Calculated properties

Within DFT-HSE06, an O atom (bonded to 1 H at 0.99 Å and 2 Si at 1.75 to 1.86 Å; bonded to the added H; 0.9 Å into the amorphous SiO2 from the interface) at interstitial H (charge +1; 1.4 Å into the amorphous SiO2 from the interface) in a stack of SiO2/Si(111) (remark: one small model of the interface) is found to have an intrinsic-atomic-orbital (IAO) charge of O (ground state) of -0.74 e.
Within DFT-HSE06, an O atom (bonded to 2 Si at 1.62 to 1.70 Å with an angle of 133°; 1.6 Å from the defect's centre; 0.1 Å into the Si from the interface) at a Si dangling bond (backed by two Si and one O) (charge +1; 0.9 Å into the Si from the interface) in a stack of HfO2/Si(001) (remark: one small model of the interface) is found to have an intrinsic-atomic-orbital (IAO) charge of O (ground state) of -0.85 e.
An O atom (bonded to 2 Si at 1.63 Å and 1 Hf at 2.79 Å; 4.2 Å from the defect's centre; 1.7 Å into the amorphous SiO2 from the interface) at an O vacancy (charge +2; 0.6 Å into the amorphous SiO2 from the interface) in a stack of m-HfO2(001) on a-SiO2 was studied in DFT-HSE06 (remark: one small model of the interface), where its intrinsic-atomic-orbital (IAO) charge of O (ground state) equals -0.91 e.
Within DFT-HSE06, an O atom (bonded to 3 Hf at 2.02 to 2.29 Å; 2.5 Å from the defect's centre; 4.5 Å into the amorphous HfO2 from the SiO2/HfO2 interface nearest the channel's lower face) at an O vacancy (charge 0; 4.8 Å into the amorphous HfO2 from the SiO2/HfO2 interface nearest the channel's upper face) in a stack of HfO2/SiO2 gate stack on Si(110) (remark: one small model of the interface) is found to have an intrinsic-atomic-orbital (IAO) charge of O (ground state) of -0.76 e.
An O atom (bonded to 1 Si at 1.73 Å, 1 Zr at 2.14 Å and 1 Hf at 2.14 Å; 5.4 Å from the defect's centre; 0.3 Å into the amorphous SiO2 from the interface) at interstitial H (charge -1; 0.4 Å into the amorphous SiO2 from the interface) in a stack of o-Hf0.5Zr0.5O2(100)/a-SiO2 heterostructure was studied in DFT-HSE06 (remark: one small model of the interface; the alloy is an ordered stand-in), where its intrinsic-atomic-orbital (IAO) charge of O (ground state) equals -0.82 e.
Within DFT-HSE06, an added O atom (bonded to 1 H at 0.96 Å, 1 Ga at 1.89 Å and 1 Al at 1.96 Å; 0.9 Å into the amorphous Al2SiO5 from the interface at the Ga face (0001) of GaN) at a Ga dangling bond (backed by three N) with added OH (charge 0; 0.2 Å into the amorphous Al2SiO5 from the interface at the Ga face (0001) of GaN) in a stack of GaN(0001)–Al2SiO5 interface structure (remark: one small model of the interface) is found to have an intrinsic-atomic-orbital (IAO) charge of O (ground state) of -0.73 e.
Within DFT-HSE06, an O atom (bonded to 2 Ga at 1.81 to 1.89 Å and 1 Zn at 1.92 Å; 3.8 Å from the defect's centre; 5.7 Å into the amorphous InGa3Zn2O8 from the other interface) at an O vacancy with added 2 H (charge +2; 5.9 Å into the amorphous InGa3Zn2O8 from the interface) in a stack of a-HfO2/a-InGa3Zn2O8 stack (remark: one small model of the interface; includes a wider rearrangement of the stack; atoms move off their sites; the passivant doesn't stay bonded at the defect) is found to have an intrinsic-atomic-orbital (IAO) charge of O (ground state) of -0.94 e.
Within DFT-HSE06, an added O atom (bonded to 2 Ga at 1.91 to 1.92 Å, 1 In at 2.10 Å and 1 Zn at 2.11 Å; 4.4 Å into the amorphous InGaZnO4 from the interface) at interstitial O (charge -2; 4.4 Å into the amorphous InGaZnO4 from the interface) in a stack of amorphous SiO2 on amorphous InGaZnO4 (remark: one small model of the interface; atoms move off their sites) is found to have an intrinsic-atomic-orbital (IAO) charge of O (ground state) of -0.88 e.
An O atom (bonded to 3 Al at 1.82 to 2.13 Å and 1 In at 2.13 Å; bonded to the added In; 4.0 Å into the amorphous Al2O3 from the interface) at In on Al's site (charge 0; 5.1 Å into the amorphous Al2O3 from the interface) in a stack of a-Al2O3/a-InGaZnO4 stack was studied in DFT-HSE06 (remark: one small model of the interface), where its intrinsic-atomic-orbital (IAO) charge of O (ground state) equals -0.84 e.
Within DFT-HSE06, an O atom (bonded to 3 Zn at 1.98 to 2.01 Å and 1 In at 2.22 Å; 3.4 Å from the defect's centre; 3.3 Å into the amorphous InGaZn4O7 from the interface) at an O vacancy with added N (charge -1; 0.9 Å into the amorphous InGaZn4O7 from the interface) in a stack of a-HfO2/a-InGaZn4O7 stack (remark: one small model of the interface) is found to have an intrinsic-atomic-orbital (IAO) charge of O (ground state) of -1.24 e.
Within DFT-HSE06, an O atom (bonded to 1 Si at 1.60 Å and 1 Zr at 2.00 Å with an angle of 102°; 2.3 Å from the defect's centre; 1.4 Å into the amorphous SiO2 from the interface) at interstitial H (charge -1; 2.5 Å into the amorphous SiO2 from the interface) in a stack of a-ZrO2/a-SiO2 stack (remark: one small model of the interface) is found to have an intrinsic-atomic-orbital (IAO) charge of O (ground state) of -0.86 e.
An O atom (bonded to 1 Ga at 1.84 Å and 2 Zn at 1.89 to 1.92 Å; 2.7 Å from the defect's centre; 1.4 Å into the amorphous InGa3Zn2O8 from the interface) at a Ga vacancy with added H (charge -2; 1.6 Å into the amorphous InGa3Zn2O8 from the interface) in a stack of a-Al2O3/a-InGa3Zn2O8 stack was studied in DFT-HSE06 (remark: one small model of the interface; includes a wider rearrangement of the stack; atoms move off their sites), where its intrinsic-atomic-orbital (IAO) charge of O (ground state) equals -1.13 e.
Within DFT-HSE06, an O atom (bonded to 2 Hf at 1.97 to 2.04 Å and 1 Zn at 2.08 Å; 2.5 Å from the defect's centre; 1.6 Å into the amorphous HfO2 from the interface) at interstitial O (charge -2; 0.7 Å into the amorphous HfO2 from the interface) in a stack of a-HfO2/a-In3GaZn2O8 stack (remark: one small model of the interface; includes a wider rearrangement of the stack) is found to have an intrinsic-atomic-orbital (IAO) charge of O (ground state) of -0.85 e.
An O atom (bonded to 2 Si at 1.61 to 1.64 Å with an angle of 124°; 2.4 Å into the amorphous SiO2 from the SiO2/HfO2 interface nearest the channel's lower face) in a stack of HfO2/SiO2 on strained Si0.5Ge0.5(001) with the in-plane lattice constant of Si was studied in DFT-HSE06 (remark: one small model of the interface; the alloy is an ordered stand-in), where its intrinsic-atomic-orbital (IAO) charge of O (ground state) equals -0.92 e.
An O atom (bonded to 3 Al at 1.88 to 1.95 Å and 1 Zn at 2.22 Å; 5.1 Å from the defect's centre; 0.6 Å into the amorphous Al2O3 from the interface) at an O vacancy (charge 0; 1.0 Å into the amorphous InGaZn4O7 from the interface) in a stack of a-Al2O3/a-InGaZn4O7 stack was studied in DFT-HSE06 (remark: one small model of the interface; includes a wider rearrangement of the stack; atoms move off their sites), where its intrinsic-atomic-orbital (IAO) charge of O (ground state) equals -0.93 e.
An O atom (bonded to 2 Hf at 1.94 to 1.97 Å with an angle of 110°; 3.3 Å from the defect's centre; 1.3 Å into the amorphous HfO2 from the interface) at an O vacancy (charge 0; 4.2 Å into the amorphous HfO2 from the interface) in a stack of amorphous HfO2 film on a monolayer of WSe2 was studied in HSE06 on HSE06+D3(BJ) geometries (remark: one small model of the interface), where its intrinsic-atomic-orbital (IAO) charge of O (ground state) equals -0.75 e.